Calculated properties

| Formula | Symmetry | System | Method | Result |
|---|---|---|---|---|
| Al3In2P5 | I-4m2 | - | HSE06 | computed E_g^dir 2.122 eV |
| Ca2SrAs2 | P-3m1 | biaxially strained by -1.2% in the (0001) plane | PBEsol | wavenumber of the lowest-lying optical phonon at the Brillouin zone centre (negative if imaginary) 96.62 cm^-1; mean electronic dielectric constant ε_∞ 7.442; static refractive index n(0) averaged over directions 2.728 |
| CSe | Pnma | external pressure of 0.5 GPa | HSE06+D3 | computed E_g 3.87 eV |
| Ag2GaBSSe3 | P1 | +2% biaxial strain in the (001) plane, other dimensions held | r²SCAN | strain energy per atom 7.446 meV/atom; mean in-plane stress (negative in compression) 2.716 GPa |